Simulation summary

TiVS4 (P-3m1) was studied in SCAN, where its magnetic moment per atom equals 0.16 μ_B/atom.

Within PBEsol, NaScMn4As4 (C2/m) (+1% equibiaxial strain in (010)) is found to have a magnetic moment per atom of 0.72 μ_B/atom.

Within r²SCAN+rVV10, MnSnO3 (R3c) is found to have a magnetic moment per atom of 0.00 μ_B/atom.

MoSn2S6 (C2/m) (-3.6% (001) biaxial strain, out-of-plane dimension fixed) was studied in rev-vdW-DF2, where its magnetic moment per atom equals 0.07 μ_B/atom.

Ta2RuFe (P4/mmm) (on the lattice of V2RuFe) was studied in LDA, where its magnetic moment per atom equals 0.23 μ_B/atom.

CoPd (R-3m) (+0.75% biaxial strain in the (10-10) plane) was studied in WC, where its magnetic moment per atom equals 1.09 μ_B/atom. As measured, unstrained CoPd (Fm-3m) has a saturation moment per atom of 1.16 μB (extrapolated to 0 K and infinite field, magnetic induction).

MnHg2S3 (I-4m2) (+1% equibiaxial strain in (100)) was studied in PBE, where its magnetic moment per atom equals 0.00 μ_B/atom.

MnMoN2 (P63/mmc) was studied in AM05, where its magnetic moment per atom equals 0.55 μ_B/atom.

GdGa2AlO6 (R3) (under uniaxial strain of -0.75% in the [0001] direction) was studied in PBEsol, where its magnetic moment per atom equals 0.70 μ_B/atom.

A sheet of Zr2VWTe8 was studied in LDA (remark: not the ground state; doubtful), where its magnetic moment per atom equals 0.15 μ_B/atom.

Within PBEsol, CdMnSeTe (Cm) (+0.75% uniaxial strain along [100]) is found to have a magnetic moment per atom of 0.00 μ_B/atom.

MgCuAl4O8 (F-43m) was studied in PBE, where its magnetic moment per atom equals 0.07 μ_B/atom.